Formula, Space group, Case, Functional, Remark, Result
GaGeSb, P-3m1, -, r2SCAN+rVV10, -, average phonon frequency 157 cm-1; equivalent Debye temperature for the first phonon frequency moment 302 K; largest gap in the phonon spectrum 0 cm-1; ZPE 29.2 meV per atom; constant-volume specific heat capacity at 298 K 0.267 J/(g K)
Sr2MnGaTe5, Cmc21, at 300 K, r2SCAN+rVV10, "metallic, and in good metals electrons carry most of the heat; the lattice part leaves out scattering by electrons, so may be too high", "lattice component of thermal conductivity (κ_l) 0.81 W m⁻¹ K⁻¹; κ_L (isotopically pure) 0.81 W m⁻¹ K⁻¹; lattice thermal conductivity including grain-boundary scattering (100 nm grains) 0.70 W m⁻¹ K⁻¹; lattice thermal diffusivity 0.64 mm²/s; ρc_v 1.26 MJ/(m³ K); anharmonic linewidth/frequency (heat-capacity-weighted, %) 2.6"
SrCaZn2F8, I-4, -, DFT-r2SCAN, -, mean Sr on-site force constant 155 N/m; mean Ca on-site force constant 132 N/m; mean Zn on-site force constant 197 N/m; mean F on-site force constant 103 N/m
K2C2O4·H2O, C2/c, -, DFT-r2SCAN, -, static dielectric constant ε_0 5.2
ZrOSe, P213, T/K = 300, DFT-r2SCAN, -, force from third-order IFCs as % of that from second-order IFCs at classical thermal displacements 14; four-phonon percentage of the total scattering rate of heat-carrying phonons 3; off-diagonal contribution to lattice thermal conductivity in percent 2
Ni4B3, Pnma, -, DFT-r2SCAN, -, average phonon frequency of the Ni atoms 222 cm-1; average phonon frequency of the B atoms 528 cm-1
α-PtO2, P63mc, -, DFT-r2SCAN, -, Kurtz–Perry effective second-harmonic generation coefficient d_KP 5.53 pm/V; largest nonlinear optical coefficient d with fundamental and second harmonic polarised in the same direction 6.58 pm/V; Miller coefficient 0.019 pm/V
Ca3BN3, P4/mmm, -, DFT-r2SCAN, -, static dielectric constant ε_0 15.7
Li4Ta3NbO12, R3, -, DFT-r2SCAN, -, largest linear electro-optic coefficient 26.4 pm/V; maximum electro-optic figure of merit n³r 270 pm/V; max. EO figure of merit n³r/ε_r (ε_r parallel to the field) 8.56 pm/V
Li4(OH)3Br, P21/m, -, DFT-r2SCAN, -, static dielectric constant ε_0 4.6
ZrIrBi, F-43m, hole carriers, r2SCAN + SOC, "The undoped crystal's own electrons and holes change the coefficient by 10 μV/K or more up to 10¹⁸ per cm³ at 600 K and up to 10¹⁹ at 900 K, and the second set's often at heavier doping and lower temperature too. Those values, of which some even have their sign reversed, hang on the gap, and on giving electrons and holes the same relaxation time. HSE06 gives these bands a gap of 0.77 eV", maximum PF/τ at room temperature with a Seebeck coefficient of at least 100 μV/K in magnitude 6.7 ×10¹⁰ W/(m K² s)
ZrSiSe, P4/nmm, -, DFT-r2SCAN, -, superconducting T_c for a Coulomb pseudopotential of 0.10 0.00 K; superconducting T_c for a Coulomb pseudopotential of 0.16 0.00 K
AuGaO2, R-3m, -, DFT-r2SCAN, -, average phonon frequency 321 cm-1; equivalent Debye temperature for the first phonon frequency moment 617 K; largest gap in the phonon spectrum 7 cm-1; ZPE 59.8 meV per atom; constant-volume specific heat capacity at 298 K 0.265 J/(g K)
BaPb2IF5, P4/nmm, -, DFT-r2SCAN, -, ω_max 380 cm-1; highest Γ-point LO phonon wavenumber 373 cm-1; average phonon frequency 160 cm-1; equivalent Debye temperature for the first phonon frequency moment 307 K; largest gap in the phonon spectrum 0 cm-1; ZPE 29.8 meV per atom
GeSe2, Ibam, mobile electrons, r2SCAN + SOC, -, Seebeck coefficient α for a doping density of 1e+18/cm³ at 600 K -492 uV/K; Seebeck coefficient α for a doping density of 1e+19/cm³ at 600 K -296 uV/K; Seebeck coefficient α for a doping density of 1e+20/cm³ at 600 K -124 uV/K
β′-Mg9Si5, -, hole carriers, HSE06 + SOC, -, Seebeck coefficient α for a doping density of 1e+18/cm³ at room temperature 302 uV/K; Seebeck coefficient α for a doping density of 1e+19/cm³ at room temperature 200 uV/K; Seebeck coefficient α for a doping density of 1e+20/cm³ at room temperature 69 uV/K; Seebeck coefficient α for a doping density of 1e+21/cm³ at room temperature 47 uV/K